We ran DFT-PBEsol on CdPbSSe in No. 25 (remark: doubtful) and found that its conduction-band effective mass is 0.44 mₑ.

When pyrite-type HAlO2 (+2.4% uniaxial strain along [001], other dimensions held) is calculated with DFT-PBE, the hole eff. mass (directional harmonic avg.) is 1.088 mₑ.

We ran HSE06@PBE on MgZn2Te3 in P3m1 (+1.6% biaxial strain in the (11-20) plane, other dimensions held) and found that its computed E_g is 1.93 eV.

We ran PBE+D3(BJ) on B2AsSb in No. 115 and found that its lowest ω_opt(Γ) (< 0 if imaginary) is 155.9 cm-1.

When BiSb3S6 in No. 8 is calculated with MACE-MPA-0+D3(BJ) (machine-learned potential), the polycrystalline shear modulus in the Voigt-Reuss-Hill approximation is 14.79 GPa and the Young's modulus E in the Hill approximation is 38.34 GPa.

When Zr2NS in No. 123 is calculated with PET-OMAD-S (machine-learned potential), the formation energy from the elements is -1.48 eV/atom.

We ran PET-MAD-S 1.6 (machine-learned potential) on Hg2SeTe in No. 156 (remark: without LO-TO splitting) and found that its top zone-centre optical mode is 162 cm-1.

When Zr4CrC2N3 in I4/mmm is calculated with DFT-PBEsol, the volume is 11.7 Å^3/atom.

When RbMg4ScAs4 (rubidium magnesium scandium arsenide) in No. 10 is calculated with DFT (LDA), the conduction-band effective mass is 0.39 mₑ.

We ran DFT-PBEsol on In2Ga2AlP5 (indium gallium aluminum phosphide) in No. 8 and found that its unit-cell edge length a is 13.18 Å, its cell parameter along the b axis is 3.966 Å, its length of lattice vector c is 9.725 Å, its density is 4.135 g cm⁻³, its average nearest-neighbor distance is 2.390 Å and its interaxial angle β in the conventional cell is 119.5 degrees.

We ran DFT-PBEsol on Hf3N2 (hafnium nitride) in No. 160 (+0.8% biaxial strain in the (10-10) plane) and found that its near-Fermi-level density of states (DOS, window half-width ≈ 0.2 eV) is 0.559 states/eV per atom, its energy difference ΔE with respect to the unstrained lattice is 2.071 meV/atom and its average in-plane normal stress (+ tensile, − compressive) is 3.293 GPa.

When Ru2Rh intermetallic in No. 15 (-1.2% uniaxial strain along [001]) is calculated with DFT-r2SCAN, the unit-cell edge length a is 8.108 Å, the cell parameter along the b axis is 4.702 Å, the length of lattice vector c is 5.015 Å, the density is 12.47 g cm⁻³, the average nearest-neighbor distance is 2.627 Å and the shortest bond length from Ru to its first coordination sphere is 2.626 Å.

We ran SevenNet-0 (machine-learned potential) on Ni5Au3 intermetallic in No. 139 (-1% biaxial strain in the (110) plane) and found that its volume is 13.6 Å^3/atom.

We ran GFN1-xTB (tight binding) on TiO2-II in No. 60 (-0.5% uniaxial strain along [001]) and found that its hole eff. mass (directional harmonic avg.) is 1.058 mₑ, its energy difference ΔE with respect to the unstrained lattice is 0.149 meV/atom and its uniaxial stress (+ tensile, − compressive) is -1.141 GPa. As measured, unstrained TiO2 (anatase, I41/amd) has a hole mass of 0.8 m_e.

We ran DFT-PBEsol on NiPtS2 (nickel platinum sulfide) in No. 164 and found that its density is 9.125 g cm⁻³, its average nearest-neighbor distance is 2.415 Å, its unit-cell edge length a is 3.553 Å, its length of lattice vector c is 5.290 Å and its average nearest-neighbor distance at the 8-coordinate Ni site is 2.452 Å.

When PbAs2Sb2O9 in No. 139 is calculated with DFT-PBE, the density is 5.735 g cm⁻³, the average nearest-neighbor distance is 2.023 Å, the unit-cell edge length a is 4.105 Å, the length of lattice vector c is 25.58 Å and the average nearest-neighbor distance at the 6-coordinate Sb site is 2.055 Å.